Calculated properties

The reaction Si-O + H2O → Si-OH + H-O of one molecule with one Si-O bond in amorphous HfSiO4 (at one 1.59 Å bond picked for a low transition state, with the attacked Si bonded to 4 O, and the leaving O to 1 Si and 1 Hf at an angle of 117° to the bond) was studied in transition-state theory on r²SCAN+rVV10 (remark: not checked against measurements; a learned potential made the glass; other bonds change too; the search is unsure in glasses with a metal; the attacked bond doesn't fully break; no tunnelling or back reaction), where its log10 of the number of reactions per bond per second at 400 °C when equilibrated with the gas at 1 bar equals 2.7 and its log10 of the number of reactions per bond per second at 900 °C when equilibrated with the gas at 1 bar equals 6.3.
A Sb(Ge) center in zinc-blende GeSi was studied in HSE06 + a hydrogenic model with r²SCAN's band mass (remark: this method missed its lab check), where its (0/+) defect level above the top of the valence band equals 1.07 eV and its (0/+) defect level below the bottom of the conduction band equals 0.02 eV.
Within transition-state theory on HSE06-D3(BJ)//r²SCAN+rVV10, the reaction N-H* + Ru(tmm)(CO)3 → N-Ru(CO)3(tmm·H)* (Ru(tmm)(CO)3 = tricarbonyl(trimethylenemethane)ruthenium) at a full inhibitor layer of HCOOH (bound by HCOOH + NH2* → CHO2* + NH3; 4.3 per nm²), less one molecule per cell, on a-Si3N4 slab terminated by NH2 (4.3 nm⁻²) and NH (4.3 nm⁻²) (lateral cell area 1.16 nm², under 10 Pa of gas) (remark: not checked against measurements; from a constrained structure, not a true saddle; its edge-sharing tetrahedra may be unusually reactive; one patch of a glass that a learned potential made; the product can fall back, so it assumes a further step that takes 1 s; the slab has a lower form; the true top may be higher; with estimated vibrations) is found to have a log10 of the site-normalised net rate (s⁻¹) at 150 °C, parallel reactions not considered of -12.9, a log10 of the site-normalised net rate (s⁻¹) at 250 °C, parallel reactions not considered of -13.0 and a log10 of the site-normalised net rate (s⁻¹) at 350 °C, parallel reactions not considered of -13.1.
the aqueous conversion of [Co(C4H5NO4)(H2O)3] (octahedral, quartet, ligand bound by 1 amine N and 2 carboxyl O) to [Co(C4H5NO4)(H2O)2] (trigonal bipyramidal, quartet, ligand bound by 1 amine N and 2 carboxyl O) (balanced by liquid water; ligand, in any protonation state: iminodiacetate) was studied in ωB97M-V/SMD//B3LYP-D4 with no outer waters (remark: not checked against measurements), where its standard ΔG at 25 °C equals 11.4 kJ/mol.
the gas-phase dissociative electron attachment e⁻ + ZnCl(OH) → ZnCl + OH⁻ was studied in B2GP-PLYP-D3(BJ)//ωB97X-D3(BJ) (remark: not checked against measurements), where its 0 K thermochemical limit for the reaction equals 2.37 eV.
Within DFT (r2SCAN), an O atom (bonded to 1 In and 3 Zn; 2.98 Å from the defect) at an O vacancy holding one H (charge -1; as H on metal; the missing O was bonded to 1 In and 2 Zn; nearest metals Zn at 1.9 Å, Zn at 1.9 Å, In at 2.5 Å, Zn at 3.0 Å and Ga at 3.1 Å) in amorphous In-Ga-Zn oxide (In:Ga:Zn = 1:1:4) (remark: such values missed their lab check; a learned potential made the glass; metals trap two of the electrons, and in HSE06 such forms are almost never as stable as charge +1; includes a lasting rearrangement of the glass) is found to have an electric quadrupole coupling constant C_Q of the O-17 nucleus of 3.81 MHz and a ηQ of 0.33.
The etch step *Au + *F → AuF(g) (the Au is an adatom, and takes F from the terrace) on Au(111) with 0.9 F per nm² on its terrace (1.16 nm² cell) was studied in r²SCAN+rVV10 (remark: not checked against measurements), where its net reaction energy after product desorption equals 2.73 eV, its reaction energy to the adsorbed products, before desorption equals -0.09 eV, its E_des of the gaseous product equals 2.82 eV, its reaction energy to the adsorbed product in its most stable configuration found equals -0.25 eV and its product desorption energy, starting from its lowest-energy adsorption mode found equals 2.97 eV.
An O atom (bonded to 1 Ga and 3 Zn; 2.89 Å from the defect) at an O vacancy holding one H (charge -1; as H on metal; the missing O was bonded to 1 Ga and 2 Zn; nearest metals Ga at 1.8 Å, Zn at 2.0 Å, Zn at 2.7 Å, Ga at 3.0 Å and Ga at 3.3 Å) in amorphous InGaZnO4 cooled from the melt at 3 K/ps was studied in DFT (r2SCAN) (remark: not checked against measurements; a learned potential made the glass; metals trap two of the electrons, and in HSE06 such forms are almost never as stable as charge +1; includes a lasting rearrangement of the glass; without the cell's charged background, about 0.2 eV higher per unit of positive charge; with the core hole its sign may differ), where its initial-state ΔBE(O 1s) vs. the O mean in the defect-free film equals 0.40 eV and its initial-state oxygen 1s core-electron binding energy minus that of the same atom without the defect equals 0.14 eV.